DFT results

DFT (r2SCAN) run on MgRh₂ (Fd-3m), Pt_Rh, 1/16 substitution finished: electronic density of states near the Fermi level (within about 0.4 eV) = 0.884 states/eV per atom
hybrid DFT (HSE06) run on SrPd4Si2 (P42/mnm) finished: electronic density of states near the Fermi level (within about 0.4 eV) = 0.382 states/eV per atom
DFT (PBEsol) run on Ce2U2B3C5 (Pmm2) finished: electronic density of states near the Fermi level (within about 0.4 eV) = 0.820 states/eV per atom
DFT (r2SCAN) run on Mg14SiSb (P-6m2), neutral N interstitial, 32-atom cell finished: electronic density of states near the Fermi level (within about 0.4 eV) = 0.337 states/eV per atom
DFT (PBEsol) run on TlAuSe (C2/m) finished: electronic density of states near the Fermi level (within about 0.4 eV) = 0.138 states/eV per atom
GFN1-xTB (tight binding) run on niobium monosulfide (P3m1), Ni_Nb, 1/18 substitution (remark: doubtful: it relaxed to a cell whose proportions differ from the given one's by over 8%) finished: electronic density of states near the Fermi level (within about 0.4 eV) = 1.564 states/eV per atom
r2SCAN+D3(BJ)-ATM run on Mg₅Ag₆Al (C2/m), neutral Al_Ag (next to 6 Ag, 1 Al and 7 Mg), 24-atom supercell finished: electronic density of states near the Fermi level (within about 0.4 eV) = 0.257 states/eV per atom
OFR2 run on WCrFeAl (F-43m), neutral Cr_Al, 32-atom supercell (remark: doubtful) finished: electronic density of states near the Fermi level (within about 0.4 eV) = 0.726 states/eV per atom, spin polarisation of the electronic states near the Fermi level = -53.70 %, total magnetic moment per cell = 5.099 μB, largest atomic spin magnetic moment = 0.799 μB
DFT (r2SCAN) run on SrCaScAg₄Ge₃ (I2₁2₁2₁) finished: electronic density of states near the Fermi level (within about 0.4 eV) = 0.421 states/eV per atom, alloy formation enthalpy from the P-4m2 parent compounds Ca₂ScAg₄Ge₃ and Sr₂ScAg₄Ge₃ = 2.900 meV atom⁻¹
hybrid DFT (HSE06) run on PtIn6 (P4/mmm), Fe substituting for Pt, 1 in 4 finished: electronic density of states near the Fermi level (within about 0.4 eV) = 0.421 states/eV per atom, spin polarisation of the electronic states near the Fermi level = -0.81 %, total magnetic moment per cell = 3.2 μB, largest atomic spin magnetic moment = 3.251 μB
r2SCAN+SOC run on HfTi9Ge6 (P312) finished: electronic density of states near the Fermi level (within about 0.4 eV) = 0.677 states/eV per atom
DFT (r2SCAN) run on BaLa₂Cu (P-3m1) finished: electronic density of states near the Fermi level (within about 0.4 eV) = 1.664 states/eV per atom
DFT (PBEsol) run on Ni3AlTe4 (I-42m) finished: electronic density of states near the Fermi level (within about 0.4 eV) = 0.798 states/eV per atom
DFT-LDA run on Mo₇Ni (Im-3m) finished: electronic density of states near the Fermi level (within about 0.4 eV) = 0.904 states/eV per atom
hybrid DFT (HSE06) run on Y₂IrNi₃ (R-3m), Co_Ir, 1/4 substitution finished: electronic density of states near the Fermi level (within about 0.4 eV) = 0.486 states/eV per atom, spin polarisation of the electronic states near the Fermi level = -35.42 %, total magnetic moment per cell = 3.886 μB, largest atomic spin magnetic moment = 1.942 μB
hybrid DFT (HSE06) run on Ti₃TaGa₂C₂ (P3m1) finished: electronic density of states near the Fermi level (within about 0.4 eV) = 0.257 states/eV per atom